Computed values

| compound | case | theory | remark | increase in Gibbs energy at 25 °C across the pair of points setting the barrier in ωB97M-V [kJ mol⁻¹] |
|---|---|---|---|---|
| neutral aqueous hydrolysis of Si(OH)F2–OSiH3 (a cluster mimicking SiO2) at the Si–O bond | associative mechanism, in pure water, 6 extra water molecules treated explicitly | B3LYP-D4/C-PCM | this method missed its lab check | 31.3 |
| F⁻-mediated splitting of TaO(OH)2-OTaO(OH)2 (Ta2O5 model cluster) at its Ta–O bond under aqueous conditions | 6 additional explicit water molecules, 1 M etchant, pathway in which the metal first binds the incoming group | B3LYP-D4/C-PCM | this method missed its lab check; the metal has fewer neighbors than in many solids, so may react far more easily than its film; the metal may hold too few waters; ωB97M-V's barriers on metals are below measured ones; forms with a further bridge, which can be much lower, were left out | 44.5 |
| the aqueous cleavage of the Si-C bond of Si(OH)2F-CH2SiH3 (a cluster model of SiC or SiCO) by water (helped by ethylenediamine) | 3 further explicit waters, etchant at 1 mol/L, associative path | B3LYP-D4/C-PCM | this method missed its lab check | 116.6 |
| HF2⁻ + NH4⁺ cleavage of the B-O bond, borosilicate glass cluster model B(OH)F-OSi(OH)3, in water | explicit solvation by 3 extra waters, 1 molar etchant in preassociated form, associative channel | B3LYP-D4/C-PCM | this method missed its lab check; rough, as its top isn't a saddle | 50.0 |
| the aqueous cleavage of the Si-O bond of SiF3-OSi(OH)3 (a cluster model of SiO2) by water | no further explicit waters, etchant at 1 mol/L, associative path | B3LYP-D4/C-PCM | this method missed its lab check | 118.1 |
| the aqueous cleavage of the Si-H bond of SiH2(GeH3)-H (a cluster model of SiGe) by HF2⁻ with NH4⁺ | 3 further explicit waters, etchant at 1 mol/L, its parts already together, associative path | B3LYP-D4/C-PCM | this method missed its lab check | 92.0 |
| aqueous Si(SiH3)3–Br + H2O reaction (Si–Br cleavage, cluster model of Si following a halogen etch) | no added explicit water, 1 mol L⁻¹ etchant, direct reaction path bypassing any adduct | B3LYP-D4/C-PCM | this method missed its lab check; rough, as its top isn't a saddle | 104.8 |
| the aqueous oxidation of the Si-H bond of SiF3-H by ClO⁻ | 3 further explicit waters, etchant at 1 mol/L, multistep oxidation | B3LYP-D4/C-PCM | this method missed its lab check; only the oxidant's O transfer was searched, and its Cl transfer may be much faster | 44.8 |
| F⁻-mediated splitting of Ti(OH)3-OTi(OH)3 (TiO2 model cluster) at its Ti–O bond under aqueous conditions | explicit solvation +1 H₂O, etchant 1 mol·L⁻¹, initial binding of the incoming group at the metal | B3LYP-D4/C-PCM | this method missed its lab check; the metal has fewer neighbors than in many solids, so may react far more easily than its film; the metal may hold too few waters; with so few waters the barrier may be far off; ωB97M-V's barriers on metals are below measured ones; forms with a further bridge, which can be much lower, were left out | 49.3 |
| the aqueous cleavage of the Ti-O bond of Ti(OH)3-OTi(OH)3 (a cluster model of TiO2) by OH⁻ | 1 further explicit water, etchant at 1 mol/L, hydrolysis | B3LYP-D4/C-PCM | this method missed its lab check; the metal has fewer neighbors than in many solids, so may react far more easily than its film; the metal may hold too few waters; with so few waters the barrier may be far off; ωB97M-V's barriers on metals are below measured ones; forms with a further bridge, which can be much lower, were left out | 40.7 |
| aqueous oxidation of the Si-Si bond of Si(OH)3-SiH2PH2 (a cluster model of phosphorus-doped silicon) by peracetic acid | stepwise oxidation mechanism, 3 additional explicit waters, etchant concentration 1 mol/L | B3LYP-D4/C-PCM | this method missed its lab check | 72.1 |
| Si–Si bond cleavage in the SiGe cluster model SiF3-Si(SiH3)(GeH3)2 by OH⁻ in aqueous solution | 3 additional explicit water molecules, 1 M etchant, associative mechanism | B3LYP-D4/C-PCM | this method missed its lab check | 48.7 |
| H2F3⁻-mediated Si–N bond scission in the SiCN model cluster Si(CH3)(OH)2-NHSiH3 in water | 3 additional explicit water molecules, 1 M etchant, associative mechanism | B3LYP-D4/C-PCM | this method missed its lab check; ωB97M-V's Si-N barriers are far below those from measured etch rates | 63.2 |
| the aqueous cleavage of the Sn-O bond of Sn(CH3)2(OH)-OSn(OH)2CH3 (a cluster model of a tin-oxo resist) by H3PO4 | 3 further explicit waters, etchant at 1 mol/L, a path on which the metal first binds the new group | B3LYP-D4/C-PCM | this method missed its lab check; rough, as its top isn't a saddle; the metal has fewer neighbors than in many solids, so may react far more easily than its film; the metal may hold too few waters; ωB97M-V's barriers on metals are below measured ones; forms with a further bridge, which can be much lower, were left out | 30.1 |
| H3PO4-facilitated water attack on cluster-modeled SiO2 (SiF3-OSiF3) with Si-O bond rupture in an aqueous medium | 3 additional explicit water molecules, 1 M etchant, associative mechanism | B3LYP-D4/C-PCM | this method missed its lab check | 18.5 |
| cleavage of the Hf-O bond in Hf(OH)3-OSi(OH)3 (a model cluster for Hf silicate) by aqueous HCl | 3 additional explicit water molecules, 1 M preassociated etchant, incoming ligand binds to the metal first | B3LYP-D4/C-PCM | this method missed its lab check; the metal has fewer neighbors than in many solids, so may react far more easily than its film; the metal may hold too few waters; ωB97M-V's barriers on metals are below measured ones; forms with a further bridge, which can be much lower, were left out | 83.4 |